Calculated properties

compound	symmetry	system	theory	result
HfZr3O8	Pmm2	+2% uniaxial strain along [010], other dimensions held	GGA-PBEsol	elastic strain energy 4.572 meV per atom; uniaxial stress (tension positive) 7.080 GPa
InAlNSb	P3m1	uniaxial strain ε = +1% along [0001]	PET-OMat-S (machine-learned potential)	elastic strain energy 0.804 meV per atom; uniaxial stress (tension positive) 1.145 GPa
ordered Ga₀.₇₅Al₀.₂₅Sb	P3m1	under +1.5% shear between [1-100] and [11-20]	PBE+D3(BJ)	elastic strain energy 0.636 meV per atom; shear stress τ 0.456 GPa
Sc₂InGa₃N₆	Pm	-0.75% (010) biaxial strain	PET-OMat-S (machine-learned potential)	elastic strain energy 1.573 meV per atom; half-trace of the in-plane stress tensor (compression negative) -3.084 GPa
calcite-type ScBO₃	-	-2% (11-20) biaxial strain	CHGNet 0.3.0 (machine-learned potential)	elastic strain energy 6.065 meV per atom; half-trace of the in-plane stress tensor (compression negative) -4.686 GPa
HgZnSSe	R3m	+2% (0001) biaxial strain	Stillinger-Weber (force field)	elastic strain energy 6.872 meV per atom; half-trace of the in-plane stress tensor (compression negative) 2.328 GPa
ZrTi₂CrC₄	C2/m	+0.5% (001) biaxial strain	PET-OMat-S (machine-learned potential)	elastic strain energy 0.751 meV per atom; half-trace of the in-plane stress tensor (compression negative) 2.296 GPa
CdHgSe2	P-4m2	-1% biaxial strain in the (001) plane	GGA-PBE	elastic strain energy 0.721 meV per atom; half-trace of the in-plane stress tensor (compression negative) -0.392 GPa
SrZrN₂	R-3m	-0.8% (0001) biaxial strain	BLYP	elastic strain energy 2.099 meV per atom; half-trace of the in-plane stress tensor (compression negative) -2.775 GPa
triclinic NiV₂O₆	-	uniaxial strain ε = -1% along [001]	PET-OMat-S (machine-learned potential)	elastic strain energy 0.474 meV per atom; uniaxial stress (tension positive) -1.330 GPa
SiGe7	P-43m	+1.6% biaxial strain in the (111) plane, other dimensions held	Tersoff (force field)	elastic strain energy 6.898 meV per atom; half-trace of the in-plane stress tensor (compression negative) 2.994 GPa
Hg2SeTe	P3m1	+3% uniaxial strain along [11-20]	GGA-PBEsol	elastic strain energy 3.036 meV per atom; uniaxial stress (tension positive) 1.030 GPa